With r²SCAN-L, we obtain for Pd5 Si2 Y2 (space group P4/mmm) a density of states within about 0.4 eV of the Fermi level of 0.347 states/eV per atom.
With HSE06, we obtain for a Sr-on-La substitution (SrLa) (next to 2 As, 1 P and 3 Se) in As3 La8 P1 Se4 (space group R-3m) (1 in 16) a density of states within about 0.4 eV of the Fermi level of 0.308 states/eV per atom.
Calculations on a neutral Bi-on-Cu antisite (BiCu) in Bi1 Cu1 Ge1 Y2 (space group P63/mmc) (30-atom cell) with HSE06 yield a density of states within about 0.4 eV of the Fermi level of 0.232 states/eV per atom.
With r2SCAN, we obtain for neutral O at an interstitial site (O(i)) in Ag14 Ga1 Ge1 (space group Amm2) (32-atom cell) a density of states within about 0.4 eV of the Fermi level of 0.259 states/eV per atom.
With SOGGA, we obtain for a neutral Au interstitial in Au6Ag5Cu (space group Immm) (36-atom cell) a density of states within about 0.4 eV of the Fermi level of 0.282 states/eV per atom.
With HSE12s, we obtain for a Ta-on-Nb substitution (TaNb) (site 1 of 3) in Nb5 Ru1 (space group C2/m) (1 in 20) a density of states within about 0.4 eV of the Fermi level of 0.705 states/eV per atom.
With HSE12, we obtain for a C-on-N substitution (CN) in calcium nickel nitride (space group P42/mmc) (1 in 8) a density of states within about 0.4 eV of the Fermi level of 0.293 states/eV per atom.
With PBEsol, we obtain for a Ni-on-Zn substitution (NiZn) in Al5 Ta1 Zn2 (space group C2/m) (25% Ni) a density of states within about 0.4 eV of the Fermi level of 0.368 states/eV per atom.